DFT results

NbRh6Ga5 in Immm by r²SCAN => real dielectric function ε1(633 nm) 11, absorptive part ε2 of the complex permittivity for 633 nm light 21
Ba4Si23 in Pm-3n, No. 223 by r²SCAN => real dielectric function ε1(633 nm) 6.4, absorptive part ε2 of the complex permittivity for 633 nm light 5.7
Ga5CoMg in P4/mmm, No. 123 by r²SCAN => real dielectric function ε1(633 nm) -7.0, absorptive part ε2 of the complex permittivity for 633 nm light 33
Nb2Au in Fmmm by r²SCAN => real dielectric function ε1(633 nm) -6.8, absorptive part ε2 of the complex permittivity for 633 nm light 27
In2CuPd4Y in R-3m, No. 166 by r²SCAN => real dielectric function ε1(633 nm) -6.7, absorptive part ε2 of the complex permittivity for 633 nm light 12
Sn2In2La in Cmcm, No. 63 by r²SCAN => real dielectric function ε1(633 nm) -20, absorptive part ε2 of the complex permittivity for 633 nm light 23
Zn3Cu13 in P-6m2, No. 187 by r²SCAN => real dielectric function ε1(633 nm) -18, absorptive part ε2 of the complex permittivity for 633 nm light 7.9
Al4GaZn in Cmcm, No. 63 by r²SCAN => real dielectric function ε1(633 nm) -42, absorptive part ε2 of the complex permittivity for 633 nm light 26
NaCl-type LaAs by r2SCAN+rVV10 => real dielectric function ε1(633 nm) 8.2, absorptive part ε2 of the complex permittivity for 633 nm light 8.6
BiAgBa in P-6m2, No. 187 by r2SCAN+rVV10 => real dielectric function ε1(633 nm) 16, absorptive part ε2 of the complex permittivity for 633 nm light 26
HfZnGe in P4/nmm by r²SCAN => real dielectric function ε1(633 nm) 8.9, absorptive part ε2 of the complex permittivity for 633 nm light 19
Ba3Sb2O7 in I4/mmm, No. 139 by r²SCAN => real dielectric function ε1(633 nm) 1.3, absorptive part ε2 of the complex permittivity for 633 nm light 0.11
Zn4TaTi in F-43m, No. 216 by r²SCAN => real dielectric function ε1(633 nm) -0.62, absorptive part ε2 of the complex permittivity for 633 nm light 19
Ga3InCa3 in C2/m, No. 12 by r²SCAN => real dielectric function ε1(633 nm) -0.60, absorptive part ε2 of the complex permittivity for 633 nm light 20
NbMn4P2 in P42/mnm by r²SCAN => real dielectric function ε1(633 nm) 2.0, absorptive part ε2 of the complex permittivity for 633 nm light 22
CuPd4Ba2Sb3 in P-4m2, No. 115 by r²SCAN => real dielectric function ε1(633 nm) -1.1, absorptive part ε2 of the complex permittivity for 633 nm light 11
Zn5MgSc6 in Immm, No. 71 by r²SCAN => real dielectric function ε1(633 nm) 0.65, absorptive part ε2 of the complex permittivity for 633 nm light 17
La3As2Se in P-3m1, No. 164 by r2SCAN+rVV10 => real dielectric function ε1(633 nm) 9.4, absorptive part ε2 of the complex permittivity for 633 nm light 3.4
ThRu3Si2 in P6/mmm by r²SCAN => real dielectric function ε1(633 nm) 7.5, absorptive part ε2 of the complex permittivity for 633 nm light 15
BaAuZn2 in R3m by r²SCAN => real dielectric function ε1(633 nm) -9.7, absorptive part ε2 of the complex permittivity for 633 nm light 10
SnPd2Sr2 in Fdd2, No. 43 by r²SCAN => real dielectric function ε1(633 nm) -6.4, absorptive part ε2 of the complex permittivity for 633 nm light 15
Pd3IrLa2Si4 in P-4m2, No. 115 by r²SCAN => real dielectric function ε1(633 nm) -1.8, absorptive part ε2 of the complex permittivity for 633 nm light 15
AlIr5La2B2 in P4/mbm, No. 127 by r²SCAN => real dielectric function ε1(633 nm) 7.0, absorptive part ε2 of the complex permittivity for 633 nm light 18
Lu2FeB6 in Pbam by r²SCAN => real dielectric function ε1(633 nm) 8.5, absorptive part ε2 of the complex permittivity for 633 nm light 20